First-principles data

| crystal | case | theory | remark | result |
|---|---|---|---|---|
| Si/Ce co-doped tetragonal ZrO₂ (P42/nmc) with 3.12% Si and 3.12% Ce on the cation sites | stress-free, one quasi-random Zr30SiCeO64 cell | HSE06 hybrid DFT | the same calculation in r2SCAN+rVV10 missed its lab check | mean static permittivity (at fixed strain) 45.5; lowest principal static permittivity (at fixed strain) 20.6; middle principal static permittivity (at fixed strain) 56.3; highest principal static permittivity (at fixed strain) 59.5 |
| a-In–Ga–Zn–O with cation ratio In:Ga:Zn = 2:1:1 | O atom (of a hydroxyl; neighbours In at 2.20 Å (which has 5 O), Zn at 2.27 Å (4 O), In at 2.49 Å (6 O); H at 0.977 Å; 0.98 Å from the defect) at interstitial H (charge +1; as a hydroxyl; nearest metals Zn at 2.6 Å, In at 2.6 Å, In at 2.6 Å, Zn at 3.0 Å and Ga at 3.0 Å) | r2SCAN with a full core hole | such values missed their lab check; a learned potential made the glass | shift of the onset of the O K-edge absorption (relative to the same atom without the defect) 1.84 eV; shift of the centroid of the O K-edge absorption (relative to the same atom without the defect) 0.79 eV |